We ran PBEsol on the band of the symmetric C-H stretch of CH3 bonded to Si (3 modes per cell) at the reacting site before the step O-SiMe3* + SiH(NMe2)3 → O-SiH(NMe2)2* + SiMe3(NMe2) (earlier: SiMe3(NMe2) binds at O-H and loses NMe2 as HNMe2) on OH-terminated α-cristobalite SiO2(101) with 4.9 single Si-OH groups per nm² (cell area 1.6 nm²) (remark: such values missed their lab check in r2SCAN+rVV10) and found that its intensity-weighted harmonic frequency ΣI_iω_i/ΣI_i is 2945 cm⁻¹. We ran r²SCAN+rVV10 on a single Mg adatom on the Al(100) surface (remark: this method missed its lab check on metal adatoms) and found that its adatom binding energy relative to the free atom (negative = bound) is -1.487 eV. When a bilayer of α-In2Se3-type Ga2Te3 (fourfold side down) on α-In2Se3-type Ga2Te3 (fourfold side up) with its upper layer shifted 7/12 of the cell's long diagonal from AcBbA AcCbA stacking (sites lettered from the bottom, anions in capitals, AcBbA BaAcB is at 1/3) is calculated with r²SCAN+rVV10 (remark: not checked against measurements; a layer's own planes slip at some shifts, so it may keep its form only by symmetry), the energy relative to AcBbA BaAcB stacking is -1.27 meV per unit cell and the interlayer distance between facing atomic planes is 3.525 Å. We ran ωB97X-D3(BJ) on the gas-phase complex formed between AlH(CH3)2 and CH3C(O)OH before protolysis releases H2 and leaves Al(CH3C(O)O)(CH3)2 (multiplicity = 1) and found that its internuclear distance R(H–H) of the bond created by the reaction is 1.37 Å and its Mayer bond index for the H-H bond formed by the reaction is 0.22. When SiH3Cl* → SiH2Cl* + H* on the Si-terminated CoSi2(111) surface with 1.8 PF3/nm² preadsorbed (surface cell area 1.12 nm²) is calculated with harmonic transition-state theory on r²SCAN+rVV10//rev-vdW-DF2 (remark: the same calculation in rev-vdW-DF2 missed its lab check on clean surfaces' barriers; any barrier to entering the layer is left out; the saddle is mainly another motion than the bond's breaking; DFT didn't follow the whole path), the log10 of the reactive sticking coefficient at 300 °C, neglecting site blocking by the layer is -3.1. We ran optB88-vdW//rev-vdW-DF2 on the reaction Ru(PhEt)(chd)* → Ru(chd)* + PhEt* on Ru(10-15) precovered with 5.9 O per nm² (1.69 nm² cell, PhEt: ethylbenzene, chd: 1,3-cyclohexadiene) (remark: the same calculation in rev-vdW-DF2 missed its lab check on clean surfaces' barriers; a bond is so stretched that an adsorbate may be little more than its pieces; the layer rearranges into a higher form than its reference, and a lower one may exist; the search may have missed a lower arrangement of the layer; the top lies below the separated reactants or products) and found that its reaction barrier measured from the adsorbed reactant is -0.09 eV. When Ba on Hf's site next to interstitial F in monoclinic HfO2 in P21/c (charge 0, spin 1/2, about C1 symmetry, nucleus: Ba with 1 F at 2.40 Å and 7 O at 2.41 to 2.70 Å, part of the defect, 2.43 Å from the atom with the most spin) is calculated with HSE06 (remark: a lower, rearranged state exists), the Ba-137 NQCC is 96.3 MHz, the quadrupole asymmetry parameter is 0.79, the spin-up minus spin-down electron count in the atom's Voronoi cell is 0.035 electrons, the l = 0 projected spin population in the atom's PAW sphere is 0.002 electrons, the Np↑ − Np↓ in the atom's PAW sphere is 0.030 electrons and the atomic d spin population ρd (PAW sphere) is 0.005 electrons. When atomic N adsorbed on fluorinated anatase TiO2(001), with 4.7 terminal F per nm² (coverage 0.78 per nm²) is calculated with r²SCAN+rVV10 (remark: the real surface's reconstruction is left out; a bond of the surface opens), the shortest bond from adsorbate N to surface Ti is 1.99 Å and the shortest bond from adsorbate N to surface O is 1.30 Å. We ran r²SCAN on substitutional Mg at the Σ5(310)[001] symmetric tilt grain boundary in fcc Cu (GB coverage of one Mg atom per 0.20 nm², uniaxial strain along the GB normal at 0 K with no lateral strain, 40-site bicrystal supercell, shortest dimension 3.6 Å, 12 Å between GBs, zero strain at the solute-free bicrystal length, positive in tension) and found that its tensile stress at 0% strain is -2.2 GPa, its tensile stress at 3% strain is 3.2 GPa, its tensile stress at 6% strain is 7.3 GPa, its tensile stress at 9% strain is 11.0 GPa, its tensile stress at 12% strain is 13.7 GPa and its tensile stress at 15% strain is 15.3 GPa. When the Va_Si–H_i complex in 4H-SiC (k configuration on the Si sublattice, M(q = -2) = 1 μ_B, M(q = -3) = 0 μ_B) is calculated with DD-r²SCAN (remark: such values missed their lab check), the Eem for electron capture at q = -2 (vertical, if radiative) is 0.28 eV, the vertical absorption energy for exciting an electron from the defect at charge -3 to the conduction band is 1.10 eV, the vertical emission energy for radiative hole capture at charge state -3 is 2.40 eV and the vertical optical ionization energy, hole to the valence band, initial charge state -2 is 3.23 eV. When the reaction GeCl4(g) → GeCl3* + Cl* (dissociative adsorption) at two top atoms that face each other across a trough (bare Si and bare Si) on otherwise H-passivated Si(110) surface (1.25 nm² surface cell) is calculated with transition-state theory on HSE06-D3(BJ)//r²SCAN+rVV10 (remark: r2SCAN+rVV10 missed its lab check on barriers), the log₁₀ of the first-order rate constant for reaction from the adsorbed state, in s⁻¹, at 1000 °C is 12.5. We ran PBEsol on Mn substituting for Al at the coincidence interface of Al3Sc(111) with N-terminated WC-type TaN(0001) (one solute atom per 0.87 nm², matched at 1:4 surface cells, rotated by 0°, TaN strained by -1.6% and -1.6%) (remark: the same calculation in r2SCAN missed its lab check; an idealized interface, with no sites tried inside the TaN; the conductor would break within itself first; the fracture surfaces are metastable) and found that its Rice-Wang change in work of separation per solute atom, solute on the Al3Sc fracture surface (negative if embrittling) is 0.44 eV.